First-principles data

M06-SX run on ZnBeSe₂ [P1, #1] finished: computed band gap = 3.66 eV
MEAM (force field) run on Co₃Fe₂Mn₅ [P4/mmm, #123] finished: volume = 11.6 Å³/atom
PET-OMat-S (machine-learned potential) run on Pb₆S₂SeTe₃ [Pmmm, #47] finished: volume = 32.0 Å³/atom
GGA-PBEsol run on triclinic niobium trisulfide, +1.6% biaxial strain in the (001) plane, other dimensions held finished: computed smallest direct gap = 0.604 eV; vs experiment: unstrained NbS3 (type II, P21/m): band gap = 0.38 eV (Peierls (CDW) gap 2Δ, below the Peierls transition, resistivity)
r²SCAN run on Sn₂PdPt₃Y₂ [P3m1, #156] finished: bulk modulus = 134 GPa
MACE-MPA-0 (machine-learned potential) run on AuCuS [Cmcm] finished: bulk modulus = 53 GPa
GGA-PBEsol run on ZnV₄C₂As [P6̄m2, #187] finished: formation energy = -0.52 eV/atom
vdW-DF3-opt1 run on PbLa₂I₂ [R3̄m, #166], +0.5% biaxial strain in the (001) plane (remark: doubtful: the gap is so narrow that the bands may be inverted) finished: mean electron effective mass = 0.32 m_e
SCAN+rVV10 run on Zn₃SiO₂F₆ [P3̄m1, #164] finished: formation energy = -2.58 eV/atom
GW (G₀W₀@HSE06) run on lithium barium orthosilicate (Li₂BaSiO₄) [I4̄2m, #121], +2% biaxial strain in the (100) plane finished: computed band gap = 7.31 eV
HSE run on CaPdSe2O6 [C2/c] finished: density = 4.435 g/cm³, mean distance to the nearest neighbour = 1.802 Å, lattice constant a = 7.995 Å, lattice constant b = 5.177 Å, lattice constant c = 14.50 Å, β of the conventional cell = 92.25 °
rev-vdW-DF2 run on Fe4STe3 [P4mm], +4.5% biaxial strain in the (001) plane finished: volume = 21.1 Å³/atom
r²SCAN run on Hg₄PbMg₂S₇ [R3m, #160] finished: hole mass (harmonic mean over directions) = 0.287 m_e
r2SCAN+D3(BJ) run on KrF₃ [P2₁/c, #14] finished: volume = 16.2 Å³/atom
r2SCAN+rVV10 run on AlTi₂Ru₆Nb₃ [Immm, #71] finished: computed band gap = 0.00 eV
HSE12s run on TlHgCsCl₆ [P312, #149] finished: computed band gap = 3.51 eV
PET-OMat-S (machine-learned potential) run on Pd₆FeHf [P4/mmm, #123], -2.4% biaxial strain in the (001) plane finished: energy relative to the unstrained cell = 13.51 meV/atom, mean in-plane stress, positive in tension = -6.253 GPa
GAM run on Au₅Ru₄ [I4/mmm, #139] finished: formation energy = 0.39 eV/atom
HSE06+D3 run on CSe [Pnma, #62], at 0.5 GPa finished: onset of strong absorption (10 per μm) = 4.050 eV, reflectance at 589 nm = 10.87 %, refractive index at 589 nm = 1.984, extinction coefficient at 589 nm = 0.000, refractive index at 193 nm = 1.044, extinction coefficient at 193 nm = 1.227
GGA-PBEsol run on δ-Ni₃Nb finished: density of states within about 0.2 eV of the Fermi level = 0.649 states/eV per atom, shear modulus (Hill average) = 87.63 GPa, Young's modulus (Hill average) = 233.9 GPa, Poisson's ratio (Hill average) = 0.334, longitudinal speed of sound in a polycrystal = 6.126 km/s, transverse speed of sound in a polycrystal = 3.056 km/s
WC run on Ga₂Mo₃ [P4/mbm, #127], on the lattice of Mo3Al2 finished: density of states within about 0.2 eV of the Fermi level = 0.767 states/eV per atom
GGA-PBEsol run on RuW₂Ta [Fm3̄m, #225] finished: volume = 15.6 Å³/atom
r2SCAN+rVV10 run on Pb₂SnFeO₆ [R3, #146] finished: volume = 15.3 Å³/atom
HSE06+D3 run on SnTeS₄ [P2/m, #10], +1.5% shear strain between [100] and [010] (remark: doubtful) finished: hole mass (harmonic mean over directions) = 0.643 m_e